According to r²SCAN+rVV10, a surface Ru atom (bonded to O and 9 Ru, and to 2 C of the adsorbate; 0.9 Å below the adsorbate-free surface's top heavy atom; one of 2 alike) beside the adsorbed product of the step Ru(EtCp)2 → Ru(EtCp)* + EtCp* on (2×2)-O/Ru(0001) (0.25 ML, hcp hollow) (areal coverage of 0.99 per square nanometer) (remark: the product may have lower forms) has a bond length d(Ru-O) of 2.07 Å, a shortest Ru–Ru bond length of 2.68 Å, a length of the longest ruthenium–ruthenium bond of 2.82 Å, a shortest Ru–C_ads bond distance of 2.22 Å and a max. Ru-C bond length (substrate-adsorbate) of 2.23 Å.